Simulation summary

1. trigonal HfWC (space group P31m, No. 157): optPBE-vdW formation energy -0.46 eV per atom
2. trigonal RbInSnBr6 (space group P312, No. 149): r2SCAN+SOC formation energy -1.29 eV per atom
3. tetragonal V2Ru (space group P4/mmm, No. 123): optB86b-vdW formation energy -0.28 eV per atom
4. trigonal LaYCu2O4 (space group P-3m1, No. 164): SevenNet-0 (machine-learned potential) formation energy -2.37 eV per atom
5. orthorhombic Fe3CoB2 (space group Fmm2, No. 42): WC (remark: doubtful: it includes the strain energy of another functional's geometry) formation energy -0.33 eV per atom
6. tetragonal HfCu2Zn (space group P4/mmm, No. 123): PBEsol formation energy 0.00 eV per atom
7. monoclinic SrBa2PbTeSe3 (space group Pm, No. 6): PBEsol formation energy -1.59 eV per atom
8. orthorhombic AlTi (space group Cmme, No. 67): LDA formation energy -0.19 eV per atom [experimental value: AlTi (L10 (γ), P4/mmm): formation enthalpy -75.3 kJ/mol (298 K)]